Computed values

Q: What does HSE12s give for EuB2 (No. 139) (keeping the EuC2 lattice)?
A: The net magnetic moment μ is 2.32 μ_B/atom.

When Zn0.5Mg0.5Ga2O4 (alloy, spinel, Fd-3m) is measured, the optical gap is 4.75 eV (single crystal, 298 K, direct, from α² extrapolation, optical absorption).
Task: estimate the vdW-DF-cx result for MgZnGa4O8 (No. 160).
Answer: calculated band gap 2.25 eV

Task: estimate the AK13 result for InAlAsSb (No. 25) (biaxial ε∥ = -1.2%, (100) plane).
Answer: calculated band gap 1.25 eV

Q: What does PBEsol give for Li3AlGa2O6 (C2/m)?
A: The S-wave velocity of the polycrystalline material is 4.384 km/s and the ΘD (elastic) is 706.6 K.

Task: estimate the SevenNet-0 (machine-learned potential) result for GeSn2 (No. 156).
Answer: cell volume per atom 32.4 Å3/atom

Q: What does PET-OMat-S+D3(BJ) (machine-learned potential) give for MgCdGe2P4 (No. 82)?
A: The softest optical mode frequency at q = 0 (negative if unstable) is 74.91 1/cm.

Task: estimate the r2SCAN result for Sc3Al2N5 (No. 12).
Answer: hole effective mass mh* harmonically averaged over directions 0.439 m_e

Task: estimate the r2SCAN+SOC result for Y3GeTe2 (No. 164).
Answer: cell volume per atom 28.3 Å3/atom

Task: estimate the PBEsol result for LiTiPtTl (F-43m).
Answer: enthalpy of formation -0.48 eV atom⁻¹

Task: estimate the LDA result for V2Se3Te (P-6m2) (remark: doubtful: it includes the strain energy of another functional's geometry).
Answer: enthalpy of formation -0.54 eV atom⁻¹

Q: What does rVV10 give for laitakarite (Bi4Se3) (No. 166) (biaxial ε∥ = +2%, (0001) plane) (remark: without LO-TO splitting)?
A: The highest-frequency Γ mode without LO–TO splitting is 146 1/cm.

Task: estimate the HSE06 result for BaScLiSSe2 (Cmcm) (+2% biaxial strain in the (100) plane, other dimensions held).
Answer: calculated direct band gap 2.438 eV, strain-induced change in total energy 6.949 meV atom⁻¹ and mean in-plane stress (negative in compression) 2.269 GPa